surface dissociation step C2H4(ad) → 2 CH2(ad) on rhodium(211) by harmonic transition-state theory on optB88-vdW//rev-vdW-DF2 (remark: the same calculation in rev-vdW-DF2 missed its lab check on barriers) -> log10 of the rate constant of the forward reaction in s⁻¹ at 200 °C 1.6, log10 of the rate constant of the forward reaction in s⁻¹ at 300 °C 3.6, log10 of the rate constant of the forward reaction in s⁻¹ at 400 °C 5.1, log₁₀(k_−1/s⁻¹), reverse step, per site with θ = 1 for each reacting adsorbate, T = 300 °C 4.9, log10 of the reactive sticking probability at 300 °C -0.1
WHF5···BH2F product complex formed by gas-phase ligand exchange between WF6 and BH3, calculated as a singlet by PBE0-D3(BJ)//ωB97X-D3(BJ) (remark: not checked against measurements) -> H − H(separated reactants) at 298 K -48.0 kJ mol⁻¹